DFT results

crystal, symmetry, method, result
tetragonal SrLaGaO₄, I4mm, r2SCAN, mean Bader charge on strontium atoms 1.58 e; mean Bader charge on lanthanum atoms 2.12 e; mean Bader charge on gallium atoms 1.98 e; mean Bader charge on oxygen atoms -1.42 e
cubic Yb₄Rh₇Sb₆, Im3̄m, r2SCAN, interband imaginary permittivity ε″ at 3 eV 10; interband imaginary permittivity ε″ at 5 eV 7.3
tetragonal VPd₆Ga, P4/mmm, r2SCAN, mean Bader charge on vanadium atoms 1.31 e; mean Bader charge on palladium atoms -0.33 e; mean Bader charge on gallium atoms 0.67 e
alpha-PbSnF₄, P4/nmm, r²SCAN+rVV10, me* (DOS) 1.3 m_e; effective conduction band density of states (300 K) 3.9e+19 cm^-3; ΔE to next CB 0.00 eV; hole mass 2.7 m_e; density-of-states mass md* for holes 9.5 m_e; valence-band effective DOS at 300 K 7.4e+20 cm^-3
tetragonal Ca₂PdAuN, P4/mmm, r2SCAN, d(log moment)/d(log volume) 1.75; bulk modulus under hydrostatic loading 77.1 GPa
tetragonal La₂MgAu₃Sn₄, P4̄m2, r2SCAN, formation enthalpy -0.7 eV per atom
tetragonal KCu₂P, I4₁/amd, r2SCAN, effective mass of holes in the a–b plane 0.37 m_e; effective mass of holes in the c direction 1.2 m_e
La3FeGe2, Pnma, r2SCAN, formation enthalpy -0.6 eV per atom
monoclinic Zr₃GaAl₃, C2/m, r2SCAN, "optical dielectric constant (real part, 633 nm) 3.5; Im(ε) at 633 nm 18"
monoclinic C₁₂H₁₂Br₂CdN₂, C2/c, r²SCAN+rVV10, C 2p PDOS per atom integrated over occupied states 2.8; centre of gravity of the occupied C 2p states with respect to the top of the valence band -4.71 eV; Br 4p PDOS per atom integrated over occupied states 5.7; centre of gravity of the occupied Br 4p states with respect to the top of the valence band -0.81 eV
LaCu6Al5, Fddd, r2SCAN, La 5d PDOS at EF (states/eV/La atom) 0.50; La 4f PDOS at EF (states/eV/La atom) 0.055; Cu 3d PDOS at EF (states/eV/Cu atom) 0.066; Al 3p PDOS at EF (states/eV/Al atom) 0.21
CaY2In9, P4/mmm, r2SCAN, minimum Y–In interatomic distance 3.25 Å; minimum Ca–In interatomic distance 3.27 Å; shortest In–In distance 3.27 Å
tetragonal Mn₂Ni₅Ga, I4/mmm, r2SCAN, volume per atom 11 Å3/atom
orthorhombic Sr₂RhIrN₂, Pmmm, r2SCAN, elastic constant C11 404 GPa; elastic constant C12 50.3 GPa; elastic constant C13 48.3 GPa; elastic constant C22 312 GPa; elastic constant C23 50.6 GPa; elastic constant C33 124 GPa
monoclinic ZnPdF₅, C2/c, HSE06, calculated energy band gap 2.9 eV
Fr2NiI5, I4mm, r²SCAN+U+rVV10, electron eff. mass (ab plane) 1.1 m_e; electron m* (∥ c) 12 m_e
Ti2MoIr, Fm-3m, r2SCAN, formation enthalpy -0.7 eV per atom
YFe3Ge2, P63/mmc, r2SCAN, Ge 4p PDOS per atom integrated over occupied states 3.2; EF-referenced center of mass of the occupied Ge 4p partial DOS -3.52 eV
orthorhombic Ag₂TeO₄, Pbam, r2SCAN, elastic constant C11 107 GPa; elastic constant C12 99.6 GPa; elastic constant C13 62.0 GPa; elastic constant C22 122 GPa; elastic constant C23 69.9 GPa; elastic constant C33 245 GPa
tetragonal Hf₂IrAu, P4/mmm, r2SCAN, mean Bader atomic volume of hafnium 13.3 Å^3; mean Bader atomic volume of iridium 23.1 Å^3; mean Bader atomic volume of gold 23.8 Å^3
orthorhombic ordered Ta₀.₅Nb₀.₅B, Amm2, r2SCAN, shortest B–B distance 1.89 Å; minimum Nb–B interatomic distance 2.40 Å; minimum Ta–B interatomic distance 2.40 Å
tetragonal MgCuAu₆, P4/mmm, r2SCAN, CIELAB lightness L* 82; CIELAB a* 18; b* coordinate in CIELAB colour space 12; chroma in the CIE L*a*b* colour space 22
triclinic ScPd₄Au₅, P1̄, r2SCAN, volume per atom 17 Å3/atom
Lu2CrH6, Fm-3m, r2SCAN, calculated minimum direct band gap 0.99 eV